[DFT (r2SCAN)] Y2AuSi2 [C2/m]: N(EF) = 0.55 per eV per atom
[DFT (r2SCAN)] Cu8GaGe2 [Immm]: N(EF) = 0.27 per eV per atom
[DFT (r2SCAN)] Ba2SrBiO6 [R-3]: N(EF) = 0.58 per eV per atom
[DFT (r2SCAN)] Y4Zn2In5 [P2/m]: N(EF) = 0.62 per eV per atom
[DFT (r2SCAN)] RhPdZn4 [C2/m]: N(EF) = 0.29 per eV per atom
[DFT (r2SCAN)] CePaO4 [I41/amd]: N(EF) = 0.32 per eV per atom
[r2SCAN+rVV10] CuGe2Se4 [P-42m]: N(EF) = 0.34 per eV per atom
[DFT (r2SCAN)] Mg2Rh4Ga3 [C2/m]: N(EF) = 0.29 per eV per atom
[DFT (r2SCAN)] BaMgPdAl [R3m]: N(EF) = 0.68 per eV per atom
[DFT (r2SCAN)] Ca4Ag2Au5 [P2/m]: N(EF) = 0.32 per eV per atom
[DFT (r2SCAN)] U2Al3C4 [P63/mmc]: N(EF) = 0.74 per eV per atom
[DFT (r2SCAN)] ScTi2Co9 [R-3m]: N(EF) = 0.97 per eV per atom
[DFT (r2SCAN)] ScPdPtSn [F-43m]: N(EF) = 0.41 per eV per atom
[r2SCAN+rVV10] CaAc2TlN [P4/mmm]: N(EF) = 0.18 per eV per atom
[DFT (r2SCAN)] Pd3Ga [Cmcm]: N(EF) = 0.41 per eV per atom
[DFT (r2SCAN)] Nb2FeCo3 [P63/mmc]: N(EF) = 1.11 per eV per atom